Simulation summary

AlP:Ge (F-43m, N_Ge = 7.6×10²⁰ cm⁻³, 3.12% of Al sites), periodic dopants in the neutral charge state, lattice vectors of the r2SCAN-relaxed undoped host, spin-orbit effects omitted
functional: TASK on r2SCAN geometries
remark: not checked against measurements; dopant states pin the Fermi level, so the carrier count is an estimate
shift of the valence band maximum on doping, referenced to the host atomic cores: -0.018 eV
unfolded spectral weight of the valence band maximum: 100 %
germanium character of the valence band edge: 0.5 %
energy of the minority-spin valence band edge relative to the majority-spin edge: 0.012 eV
ΔEC on doping (host-core aligned): -0.037 eV
retained spectral weight at the conduction band minimum (CBM): 99 %